DFT results

Task: estimate the r²SCAN result for orthorhombic Cu$_2$PdZr [Cmcm].
Answer: interband ε2 (3 eV) 17 and interband ε2 (5 eV) 10

Q: What does r²SCAN give for Sc6O5 [C2/m]?
A: The interband ε2 (0.5 eV) is 75, the interband ε2 (0.75 eV) is 55, the interband ε2 (1 eV) is 52, the interband ε2 (1.25 eV) is 36, the interband ε2 (1.5 eV) is 20 and the interband ε2 (2 eV) is 7.4.

Q: What does r²SCAN give for MgNiRh2N [P4/mmm]?
A: The interband ε2 (3 eV) is 7.7 and the interband ε2 (5 eV) is 6.4.

Task: estimate the r²SCAN result for cubic Ga$_4$Pt$_{13}$Y$_6$ [Im$\bar{3}$m].
Answer: interband ε2 (3 eV) 17 and interband ε2 (5 eV) 6.9

Task: estimate the r²SCAN result for tetragonal RhYB$_4$ [I4/mmm].
Answer: interband ε2 (0.5 eV) 19, interband ε2 (0.75 eV) 25, interband ε2 (1 eV) 24, interband ε2 (1.25 eV) 19, interband ε2 (1.5 eV) 20 and interband ε2 (2 eV) 20

Task: estimate the r²SCAN result for orthorhombic PdMg$_4$La [Pmma].
Answer: interband ε2 (0.5 eV) 76, interband ε2 (0.75 eV) 46, interband ε2 (1 eV) 41, interband ε2 (1.25 eV) 33, interband ε2 (1.5 eV) 25 and interband ε2 (2 eV) 16

Task: estimate the r²SCAN result for orthorhombic ZnSr$_4$Si$_3$ [Pmm2].
Answer: interband ε2 (3 eV) 11 and interband ε2 (5 eV) 6.1

Q: What does r²SCAN give for Au4ZnSn [P2/m]?
A: The interband ε2 (0.5 eV) is 80, the interband ε2 (0.75 eV) is 64, the interband ε2 (1 eV) is 51, the interband ε2 (1.25 eV) is 39, the interband ε2 (1.5 eV) is 26 and the interband ε2 (2 eV) is 14.